First-principles data

* Na4ClF3 (Pm-3m): PBEsol calculated E_gap 5.50 eV